Calculated properties

* rhombohedral Rh4FeCrGe2 (#166): GGA-PBEsol V/N 13.4 Å3/atom
* Cd2Ti2P3Cl3 (C2/m), at 1.5 GPa: PBE+D3(BJ) V/N 19.6 Å3/atom
* Zn2Al2O5 (P63/mmc), -2% biaxial strain in the (10-10) plane: rigid-ion Morse (force field) V/N 9.9 Å3/atom
* Li2AuAgSn2 (P-6m2), +1% biaxial strain in the (0001) plane: RPBE+D3 V/N 20.2 Å3/atom